First-principles data

1. BaSc2Te4O12 (P-1): DFT-r2SCAN E_f -2.15 eV/atom
2. hexagonal MgSi₄Sr (P6/mmm): DFT-r2SCAN E_f -0.05 eV/atom
3. CsCdSbP2 (C2/m): WC (remark: doubtful: it includes the strain energy of another functional's geometry) E_f -0.18 eV/atom
4. orthorhombic AgCdS₄TlZn (Ama2): DFT-HSE06 E_f -0.50 eV/atom
5. hexagonal Hf₃In (P6₃/mmc): MS1 E_f -0.18 eV/atom
6. monoclinic MoPt₃Te₈ (C2/m): rev-vdW-DF2 E_f -0.25 eV/atom
7. monoclinic Ag₂Au₂Ga (C2/c): DFT-r2SCAN E_f -0.07 eV/atom
8. tetragonal CuPt₄Zn₃ (I4/mmm): DFT-PBEsol E_f -0.47 eV/atom
9. rhombohedral AgF₆Rb (R3̄m): rSCAN (remark: doubtful: it includes the strain energy of another functional's geometry) E_f -1.51 eV/atom
10. rhombohedral S₂V (R3̄m): r2SCAN+rVV10 (remark: doubtful: it includes the strain energy of another functional's geometry) E_f -1.07 eV/atom
11. trigonal Ge₂S₃Se₃Sn (P3m1): LAK (remark: doubtful: it includes the strain energy of another functional's geometry) E_f -0.21 eV/atom
12. cubic La₂S₇Zr₂ (Fd3̄m): SevenNet-0 (machine-learned potential) E_f -1.79 eV/atom
13. rhombohedral SeTe₂Y₄ (R3̄m): DFT-r2SCAN E_f -1.44 eV/atom
14. Cu4ZnGe (P-1): DFT-r2SCAN E_f 0.02 eV/atom
15. tetragonal BaO₆SrTaZr (P4/nmm): DFT (LDA) (remark: doubtful: it includes the strain energy of another functional's geometry) E_f -3.68 eV/atom
16. HgCdSeTe (R3m): PET-OMat-S (machine-learned potential) E_f -0.33 eV/atom
17. triclinic Ag₄Se₂Te (P1): DFT-HSE06 (remark: doubtful: it includes the strain energy of another functional's geometry) E_f -0.08 eV/atom
18. orthorhombic SSbSc₂ (Pmmn): DFT-PBEsol E_f -1.43 eV/atom
19. tetragonal SeSn (I4/mmm): DFT-r2SCAN E_f -0.39 eV/atom [expt.: SeSn (Pnma): formation enthalpy = -88.6 kJ/mol]
20. triclinic B₂CrV (P1̄): DFT-r2SCAN E_f -0.65 eV/atom
21. cubic BaHf₂O₆Pb (Fm3̄m): DFT-PBEsol E_f -3.04 eV/atom
22. cubic O₆PdSr₂Zr (Fm3̄m): MACE-MPA-0 (machine-learned potential) E_f -2.46 eV/atom
23. trigonal Al₂C₂MnV₃ (P3m1): SCAN+rVV10 (remark: doubtful: it includes the strain energy of another functional's geometry) E_f -0.50 eV/atom
24. tetragonal Cu₃Se₂Te₂V (I4̄m2): DFT-r2SCAN E_f -0.44 eV/atom
25. In4GaP4Sb (Imm2): DFT-PBEsol E_f -0.16 eV/atom
26. Ti6In2O (P-3m1), started as C2/m: MACE-MPA-0 (machine-learned potential) E_f -0.77 eV/atom
27. Sr6AsP2At3 (C2/c): LAK (remark: doubtful: it includes the strain energy of another functional's geometry) E_f -1.61 eV/atom
28. CoNi2Ge (P4/mmm): RPA@PBEsol (remark: doubtful: it includes the strain energy of another functional's geometry) E_f -0.15 eV/atom
29. hexagonal Cu₅Mg (P6̄2m): MACE-MPA-0 (machine-learned potential) E_f -0.03 eV/atom
30. monoclinic Co₈Pt₃ (C2/m): BEEF-vdW (remark: doubtful: it includes the strain energy of another functional's geometry) E_f -0.02 eV/atom
31. tetragonal CsMgP (P4/nmm): DFT-r2SCAN E_f -0.78 eV/atom
32. inverse Heusler Mn2CoSi (F-43m): SevenNet-l3i5 (machine-learned potential) E_f -0.43 eV/atom